Computed values

Q: What does r²SCAN+rVV10 give for F₅O₂Sn (C2, no. 5)?
A: The occupation n_2p per F atom is 5.6 and the centroid of the occupied F 2p PDOS (E_VBM = 0) is -1.62 eV.